{"formula": "Co3Cr", "sg": "#221", "case": "Nb at the Cr position, 1 in 8", "xc": "DFT (LDA)", "remark": "doubtful", "total magnetic moment per cell [μ_B]": 0.119}
{"formula": "MgSe2", "sg": "#58", "case": "neutral vacant Mg site, 24-atom cell", "xc": "DSH", "remark": "doubtful", "total magnetic moment per cell [μ_B]": 0.000}
{"formula": "N2Si", "sg": "#205", "case": "As at the Si position, 1 in 8", "xc": "mBEEF", "total magnetic moment per cell [μ_B]": 0.984, "maximum atom-resolved spin moment [μ_B]": 0.212}
{"formula": "F6Fr2RhTl", "sg": "#225", "case": "Pb at the Tl position, 1 in 4", "xc": "DFT-r2SCAN", "total magnetic moment per cell [μ_B]": 1, "maximum atom-resolved spin moment [μ_B]": 0.252}
{"formula": "Cd5MgTe6", "sg": "#146", "case": "vanadium at the Cd position (site 1 of 3), 1 in 10", "xc": "DFT-r2SCAN", "total magnetic moment per cell [μ_B]": 3, "maximum atom-resolved spin moment [μ_B]": 2.706}
{"formula": "PtS7Sn3Te", "sg": "#160", "case": "Cr at the Pt position, 1 in 4", "xc": "DFT-r2SCAN", "remark": "doubtful: the moment doesn't fit the electron count, so bands are partly filled on this k-mesh", "total magnetic moment per cell [μ_B]": 2.253, "maximum atom-resolved spin moment [μ_B]": 2.855}
{"formula": "zinc-blende GaN", "sg": "F-43m", "case": "Li substituting for Ga, 1 in 16", "xc": "DFT-r2SCAN", "total magnetic moment per cell [μ_B]": 2, "maximum atom-resolved spin moment [μ_B]": 0.288}
{"formula": "ordered In0.625Al0.375P0.875As0.125", "sg": "#160", "case": "Sn at the P position (site 6 of 7), 1 in 28", "xc": "DFT-r2SCAN", "remark": "doubtful: the moment doesn't fit the electron count, so bands are partly filled on this k-mesh", "total magnetic moment per cell [μ_B]": 0.556, "maximum atom-resolved spin moment [μ_B]": 0.119}
{"formula": "H3KO2", "sg": "#14", "case": "neutral vacant H site (site 1 of 3), 24-atom cell", "xc": "DFT (LDA)", "total magnetic moment per cell [μ_B]": 1, "maximum atom-resolved spin moment [μ_B]": 0.576}
{"formula": "beta-MgMoO4", "sg": "C2/m", "case": "Ni substituting for Mo (site 2 of 2), 1 in 4", "xc": "r2SCAN+rVV10", "total magnetic moment per cell [μ_B]": 4, "maximum atom-resolved spin moment [μ_B]": 1.109}
{"formula": "pyrite-type MgO2", "case": "Mn at the Mg position, 1 in 16", "xc": "PBEsol+U", "total magnetic moment per cell [μ_B]": 5.001, "maximum atom-resolved spin moment [μ_B]": 4.633}
{"formula": "CuGaO4Pd", "sg": "#74", "case": "neutral Cu on the Pd site, 28-atom cell", "xc": "PBEsol+U", "total magnetic moment per cell [μ_B]": 3, "maximum atom-resolved spin moment [μ_B]": 0.758}
{"formula": "O3PdTe", "sg": "#11", "case": "H at the O position (3-fold site), 1 in 18", "xc": "DFT-r2SCAN", "total magnetic moment per cell [μ_B]": 1, "maximum atom-resolved spin moment [μ_B]": 0.293}
{"formula": "ScNbO4", "sg": "Pnc2", "case": "Hf substituting for Nb, 1 in 4", "xc": "mBEEF", "total magnetic moment per cell [μ_B]": 1, "maximum atom-resolved spin moment [μ_B]": 0.237}
{"formula": "BaFO4Ru", "sg": "#12", "case": "Os at the Ru position, 1 in 4", "xc": "PBEsol+U", "total magnetic moment per cell [μ_B]": 4, "maximum atom-resolved spin moment [μ_B]": 0.592}
{"formula": "K2PtBr4", "sg": "P4/mmm", "case": "S substituting for Br, 1 in 16", "xc": "DFT-r2SCAN", "total magnetic moment per cell [μ_B]": 1}
{"formula": "NbSe8Zn7", "sg": "#8", "case": "close pair", "xc": "DFT-PBEsol", "remark": "doubtful", "total magnetic moment per cell [μ_B]": 5.926, "maximum atom-resolved spin moment [μ_B]": 1.680}
{"formula": "Ir2U", "sg": "#227", "case": "Y at the U position, 1 in 8", "xc": "DFT-HSE06", "remark": "doubtful", "total magnetic moment per cell [μ_B]": 15.19}
{"formula": "FeKO2", "sg": "#122", "case": "Ag at the K position, 1 in 8", "xc": "optB86b-vdW", "total magnetic moment per cell [μ_B]": 0.000, "maximum atom-resolved spin moment [μ_B]": 3.448}
{"formula": "calcium titanate-type Al2MgO4", "case": "Nb at the Mg position, 1 in 10", "xc": "DFT-PBEsol", "total magnetic moment per cell [μ_B]": 1, "maximum atom-resolved spin moment [μ_B]": 0.561}
{"formula": "alpha-Cl3Gd2N", "case": "neutral vacant N site, 24-atom cell", "xc": "DFT-PBEsol", "total magnetic moment per cell [μ_B]": 55, "maximum atom-resolved spin moment [μ_B]": 6.773}
{"formula": "defect chalcopyrite Al2HgS4", "case": "Zn at the Al position (site 2 of 2), 1 in 16", "xc": "PBEsol+D3(BJ)", "total magnetic moment per cell [μ_B]": 1, "maximum atom-resolved spin moment [μ_B]": 0.134}
{"formula": "ZrRhAs", "sg": "F-43m", "case": "neutral Zr-on-Rh antisite, 24-atom cell", "xc": "AM05", "remark": "doubtful: the moment doesn't fit the electron count, so bands are partly filled on this k-mesh", "total magnetic moment per cell [μ_B]": 2.36, "maximum atom-resolved spin moment [μ_B]": 0.427}
{"formula": "ordered In0.25Al0.75As0.5Sb0.5", "sg": "#35", "case": "neutral vacant As site, 32-atom cell", "xc": "DFT-r2SCAN", "remark": "doubtful: the moment doesn't fit the electron count, so bands are partly filled on this k-mesh", "total magnetic moment per cell [μ_B]": 0.778, "maximum atom-resolved spin moment [μ_B]": 0.090}